Simulation summary

With GGA-PBEsol, we obtain for a (0001)-oriented MnFe₂ surface in P3̄m1 (thickness t = 9.5 Å) (remark: doubtful) a magnetic moment per atom of 1.24 μ_B/atom.
With r²SCAN, we obtain for the (010) surface of Pd4Co2Si3 in Amm2 (20.6 Å film) a magnetic moment per atom of 0.22 μ_B/atom.
With r²SCAN, we obtain for T′-Nd₂CuO₄ a magnetic moment per atom of 0.83 μ_B/atom.
With rVV10, we obtain for W₂Co₃Ir in R3̄m (remark: doubtful: the result may owe much to the strain of another method's geometry) a magnetic moment per atom of 0.33 μ_B/atom.
Calculations on LiFe₆SiGe₃ in R3m with PW91 yield a magnetic moment per atom of 0.81 μ_B/atom.
With PBE+D2, we obtain for FeCo2 in P-3m1 a magnetic moment per atom of 1.91 μ_B/atom.
With GGA-PBEsol, we obtain for TiGa₃O₆ in R3 a magnetic moment per atom of 0.09 μ_B/atom.
Calculations on a (100)-oriented ZrCoH₃ surface in Cmcm (thickness t = 3.5 Å) with LDA yield a magnetic moment per atom of 0.23 μ_B/atom.
Calculations on a two-dimensional (2D) nanosheet of VSn₂S₆ in C2/m (2L) with PBE+D3(BJ) yield a magnetic moment per atom of 0.11 μ_B/atom.
With GGA-PBEsol, we obtain for ZnCdNi₄O₈ in F4̄3m a magnetic moment per atom of 0.28 μ_B/atom.
Calculations on a two-dimensional (2D) nanosheet of MnFeSSe in Pmm2 (1 layer thick) with LDA (remark: doubtful) yield a magnetic moment per atom of 0.33 μ_B/atom.
Calculations on a (110)-oriented Fe₃Ni₂ surface in I4/mmm (thickness t = 7.1 Å) with GGA-PBEsol yield a magnetic moment per atom of 1.92 μ_B/atom.
Calculations on a (110)-oriented Heusler Ni₂MnSn surface (thickness t = 4.2 Å) with r²SCAN+rVV10 yield a magnetic moment per atom of 1.27 μ_B/atom.
Calculations on Co₂NiPtB₂ in Fmm2 with GGA-PBEsol yield a magnetic moment per atom of 0.22 μ_B/atom.
Calculations on AlCo3 in Pm-3m with optB88-vdW yield a magnetic moment per atom of 0.94 μ_B/atom.
With GGA-PBEsol, we obtain for a film, in (100) orientation, of MnP (~8 Å thick, outermost P replaced by B) a magnetic moment per atom of 0.82 μ_B/atom.
With GGA-PBEsol, we obtain for a (101̄0)-oriented PtVSi surface in P6₃/mmc (thickness t = 14.6 Å) a magnetic moment per atom of 0.00 μ_B/atom.
Calculations on a film, in (001) orientation, of MnTe₂ (~8 Å thick, outermost Mn replaced by Ti) with LDA yield a magnetic moment per atom of 0.33 μ_B/atom.
Measurements on MnSi (P213) find a saturation moment per atom of 0.2 μB (B20, spontaneous moment per Mn; helimagnetic in zero field). With GGA-PBE, we obtain for B20 MnSi a magnetic moment per atom of 0.49 μ_B/atom.
Calculations on a (100)-oriented NaMnP surface in P4/nmm (thickness t = 9.4 Å) with GGA-PBE yield a magnetic moment per atom of 0.64 μ_B/atom.
Calculations on a (010)-oriented Fe₅Ni surface in Cmmm (thickness t = 3.9 Å) with GGA-PBE yield a magnetic moment per atom of 2.37 μ_B/atom.
With PW91, we obtain for a (101̄0)-oriented Fe₂Ni surface in P3̄m1 (thickness t = 10.1 Å) a magnetic moment per atom of 1.94 μ_B/atom.
Calculations on EuGeN₂ in P3m1 with GGA-PBEsol yield a magnetic moment per atom of 1.68 μ_B/atom.
Calculations on the (010) surface of FeCoNi in Imm2 (8.8 Å film) with GGA-PBE yield a magnetic moment per atom of 1.67 μ_B/atom.